Simulation summary

ordered TaW0.25Mo0.75 (Pmmm), neutral missing Mo atom (site 2 of 2), 32-atom supercell, referenced to the pure elements
functional: r2SCAN+SOC
formation energy: 3.55 eV

intermetallic SrHfIr2Al (I-4m2), neutral missing Hf atom, 25-atom supercell, referenced to the pure elements
functional: GAM
remark: doubtful: it includes the strain energy of another functional's geometry
formation energy: 2.29 eV

thallium indium iodide (TlIn4I5) (R-3m), neutral missing In atom (site 1 of 2), 30-atom supercell, referenced to the pure elements
functional: HSE06 hybrid DFT
remark: doubtful: it includes the strain energy of another functional's geometry
formation energy: 0.92 eV

Pb2CdSn3S6 (P-1), neutral Sn vacancy (5-fold site), 36-atom cell, from the pure elements
functional: r2SCAN meta-GGA
remark: doubtful: it includes the strain energy of another functional's geometry
formation energy: 0.70 eV

intermetallic Hf2IrAl3 (P63/mmc), neutral missing Al atom, 36-atom supercell, referenced to the pure elements
functional: DFT (PBEsol)
formation energy: 2.62 eV

Y8SbTe4Se3 (R-3m), neutral C interstitial, 32-atom cell, from the pure elements
functional: MACE-MPA-0 (machine-learned potential)
formation energy: 1.50 eV

cadmium tin selenide (CdSnSe2) (P-1), neutral missing Cd atom (site 1 of 2), 24-atom supercell, referenced to the pure elements
functional: SCAN+rVV10
remark: doubtful: it includes the strain energy of another functional's geometry
formation energy: 1.10 eV

Si2GeSn (P-3m1), neutral Si vacancy (next to 3 Ge and 1 Si), 32-atom cell, from the pure elements
functional: DFT (PBEsol)
formation energy: 2.33 eV

intermetallic Sr3ScIn12 (P4/mmm), neutral In on the Sr site (site 1 of 2), 32-atom supercell, referenced to the pure elements
functional: DFT-LDA
remark: doubtful: it includes the strain energy of another functional's geometry
formation energy: 1.90 eV

SrMg2Rh (R3m), neutral Mg-on-Rh antisite, 32-atom cell, from the pure elements
functional: rev-vdW-DF2
remark: doubtful: it includes the strain energy of another functional's geometry
formation energy: 0.66 eV

intermetallic Pt4AuZn10 (C2/m), neutral Au on the Pt site (site 2 of 2), 45-atom supercell, referenced to the pure elements
functional: r2SCAN meta-GGA
formation energy: 0.78 eV

cadmium zinc sulfide (CdZn5S6) (R3), neutral Li interstitial, 24-atom supercell, referenced to the pure elements
functional: DFT-LDA
formation energy: 0.85 eV